Computed values

Calculations on H2O adsorbed on Ni/Si-terminated NiSi(111) with rev-vdW-DF2 (remark: this method missed its lab check on binding energies) yield a ΔG_ads (harmonic approximation, 200 °C, 10 Pa) of 0.52 eV, a ΔG_ads (harmonic approximation, 300 °C, 10 Pa) of 0.74 eV and a ΔG_ads (harmonic approximation, 400 °C, 10 Pa) of 0.96 eV.
With optB88-vdW//rev-vdW-DF2, we obtain for Al(CH3CH(CH2)CH3)2Cl on Al/Ni-terminated NiAl(110) (remark: the same calculation in rev-vdW-DF2 missed its lab check on binding energies) a ΔG_ads (harmonic approximation, 200 °C, 10 Pa) of -0.25 eV, a ΔG_ads (harmonic approximation, 300 °C, 10 Pa) of 0.05 eV and a ΔG_ads (harmonic approximation, 400 °C, 10 Pa) of 0.34 eV.
With optB88-vdW//rev-vdW-DF2, we obtain for CH3CH2CH3 adsorbed on Si-terminated ZrSi2(021) (axes c < a < b) (remark: the same calculation in rev-vdW-DF2 missed its lab check on binding energies) a ΔG_ads (harmonic approximation, 200 °C, 10 Pa) of 0.71 eV, a ΔG_ads (harmonic approximation, 300 °C, 10 Pa) of 0.93 eV and a ΔG_ads (harmonic approximation, 400 °C, 10 Pa) of 1.14 eV.
With r2SCAN+rVV10//rev-vdW-DF2, we obtain for MoO2Cl adspecies on the Si termination of Mo3Si(110) (remark: the same calculation in rev-vdW-DF2 missed its lab check on binding energies) a ΔG_ads (harmonic approximation, 200 °C, 10 Pa) of -3.03 eV, a ΔG_ads (harmonic approximation, 300 °C, 10 Pa) of -2.73 eV and a ΔG_ads (harmonic approximation, 400 °C, 10 Pa) of -2.43 eV.
Calculations on SiF2 adsorbed at the (011) face of IrSi with Si termination (axis convention b < a < c) with RPBE//rev-vdW-DF2 (remark: the same calculation in rev-vdW-DF2 missed its lab check on binding energies) yield a ΔG_ads (harmonic approximation, 200 °C, 10 Pa) of -0.98 eV, a ΔG_ads (harmonic approximation, 300 °C, 10 Pa) of -0.72 eV and a ΔG_ads (harmonic approximation, 400 °C, 10 Pa) of -0.46 eV.
With optB88-vdW//rev-vdW-DF2, we obtain for CH2CO/Ni(111) (remark: the same calculation in rev-vdW-DF2 missed its lab check on binding energies) a ΔG_ads (harmonic approximation, 200 °C, 10 Pa) of -0.02 eV, a ΔG_ads (harmonic approximation, 300 °C, 10 Pa) of 0.24 eV and a ΔG_ads (harmonic approximation, 400 °C, 10 Pa) of 0.51 eV.
With rev-vdW-DF2, we obtain for adsorbed AlF2I on the Al-terminated γ-TiAl(110) surface (remark: this method missed its lab check on binding energies) a ΔG_ads (harmonic approximation, 200 °C, 10 Pa) of -0.92 eV, a ΔG_ads (harmonic approximation, 300 °C, 10 Pa) of -0.64 eV and a ΔG_ads (harmonic approximation, 400 °C, 10 Pa) of -0.37 eV.
With r2SCAN+rVV10//rev-vdW-DF2, we obtain for SiO/Rh(211) (remark: the same calculation in rev-vdW-DF2 missed its lab check on binding energies; the slab's lower magnetic state isn't used) a ΔG_ads (harmonic approximation, 200 °C, 10 Pa) of -3.37 eV, a ΔG_ads (harmonic approximation, 300 °C, 10 Pa) of -3.12 eV and a ΔG_ads (harmonic approximation, 400 °C, 10 Pa) of -2.87 eV.